Calculated properties

compound; symmetry; system; theory; remark; result; experimental value
CdLiCsO₂; P1̄; -; SevenNet-l3i5 (machine-learned potential); -; bulk modulus B 39 GPa; -
CoPt2Ni4; C2/m; -; HISS; -; calculated band gap 0.00 eV; -
Al₄In₂P₃Sb₃; P3m1; Si atom occupying an Al lattice site (Si(Al)) (site 2 of 4), 6.25% Si substitution; hybrid DFT (HSE06); -; calculated E_gap (HOMO-LUMO) 0.000 eV; -
CuTi₅Sb₂; C2/c; neutral Sb antisite on the Cu site (Sb(Cu)), supercell of 32 atoms; DFT (LDA); -; DOS within ~0.4 eV of E_F 1.105 states/eV per atom; -
ordered MoS₀.₅SeTe₀.₅; Cm; isolated sheet, layer number N = 1; HISS; doubtful; ionization potential 5.41 eV; -
Ag₂Nb; P6/mmm; -; DFT (r2SCAN); -; "cell length a 4.689 Å; c lattice constant 2.700 Å; volumetric mass density 9.972 g cm⁻³; mean nearest-neighbour distance 2.700 Å; average distance from Nb to its 14 nearest neighbors 2.978 Å"; -
Sn₂Nb; I4/mmm; (100) face, 9.1 Å thick film; hybrid DFT (HSE06); -; calculated band gap 0.00 eV; bulk Sn2Nb (Fddd): band gap 0 eV (a metal, no gap)
LaYAg2; P4/mmm; (110) surface, 7.7 Å film; PET-OMat-S (machine-learned potential); -; E_surf 0.75 J/m2; -